Computed values

At the r2SCAN+rVV10 level, RuS (ruthenium sulfide) (No. 129) shows a bulk modulus of 67 GPa.
According to DFT (r2SCAN), Fe2As3Se (No. 6) has a formation energy of -0.2 eV/atom.
According to DFT (r2SCAN), BaEr2ZnO5 (Pnma) has a hydrostatic bulk modulus of 145 GPa.
According to DFT (r2SCAN), Sr2Pt4Ga3Al (P-4m2) has a bulk modulus of 95 GPa.
At the r2SCAN+rVV10 level, SrAg2HgBr6 (strontium silver mercury bromide) (No. 146) shows an average electron effective mass of 0.39 m_e.
At the DFT (r2SCAN) level, the Fe-Pt-Ga compound Fe5Pt6Ga (No. 71) shows a magnetic moment per atom of 1.5 μB/atom.
According to hybrid DFT (HSE06), CaBiGaO5 (calcium bismuth gallium oxide) (No. 15) has a computed lowest direct bandgap of 2.74 eV, a computed band gap in the presence of spin-orbit coupling of 2.72 eV and a computed minimum direct band gap with spin-orbit coupling of 2.77 eV.
At the r2SCAN+rVV10 level, C12H20N4O12P4 (P-1) shows an average electron effective mass of 11.00 m_e.
At the hybrid DFT (HSE06) level, PbEuCu2F8 (I422) shows a computed spin-resolved band gap (one channel) of 6.21 eV.
At the DFT (r2SCAN) level, Yb2In3Ga (P3m1) shows an average Bader volume per Yb atom of 18.4 Å³, an average Bader volume per In atom of 28.8 Å³ and an average Bader volume per Ga atom of 25.2 Å³.
At the r2SCAN+rVV10 level, Sr3Pu2HfAs6 (strontium plutonium hafnium arsenide) (No. 12) shows a nearest-neighbour Hf–As distance of 2.77 angstrom, a nearest-neighbour Pu–As distance of 2.89 angstrom and a nearest-neighbour Sr–As distance of 3.10 angstrom.
At the DFT (r2SCAN) level, Y4Si3 (yttrium silicide) (No. 220) shows a stiffness matrix element C11 of 157 GPa, a stiffness matrix element C12 of 30.8 GPa and a stiffness matrix element C44 of 39.1 GPa.